[r2SCAN+SOC] Pd7Au6Sn3 (space group P4/mmm, tetragonal), neutral carbon in an interstitial position (C_i), pure-element reservoirs, 32-atom supercell (remark: doubtful: it includes the strain energy of another functional's geometry): energy of formation = 4.21 eV
[vdW-DF] ZrIrCo4 (space group F-43m), neutral Ir vacancy, 24-atom cell, from the pure elements (remark: doubtful: it includes the strain energy of another functional's geometry): energy of formation = 2.64 eV
[SCAN+rVV10] Ti6NO2 (space group P-31m, trigonal), neutral oxygen self-interstitial (O_i), pure-element reservoirs, 27-atom supercell (remark: doubtful: it includes the strain energy of another functional's geometry): energy of formation = -5.21 eV
[r²SCAN] Sr2Ag4SnGe3 (space group P-4m2, tetragonal), neutral germanium on the silver site (Ge_Ag) (site 3 of 3), pure-element reservoirs, 30-atom supercell (remark: doubtful): energy of formation = 0.12 eV
[SevenNet-l3i5 (machine-learned potential)] YScO3 (space group R3, rhombohedral), neutral vacancy on the scandium sublattice (V_Sc) (site 2 of 2), pure-element reservoirs, 30-atom supercell: energy of formation = 11.59 eV
[PBEsol] TaMnPt2 (space group P4/mmm), neutral Pt-on-Ta antisite, 32-atom cell, from the pure elements: energy of formation = 1.11 eV
[PET-OMat-S (machine-learned potential)] MnNi2Zn (space group P4/mmm, tetragonal), neutral nickel on the manganese site (Ni_Mn), pure-element reservoirs, 32-atom supercell (remark: doubtful: it relaxed to a cell whose proportions differ from the given one's by over 8%): energy of formation = 0.31 eV
[r2SCAN+D3(BJ)-ATM] Sr3Pd3Si (space group P-1, triclinic), neutral vacancy on the palladium sublattice (V_Pd) (next to 2 Pd), pure-element reservoirs, 28-atom supercell: energy of formation = 1.42 eV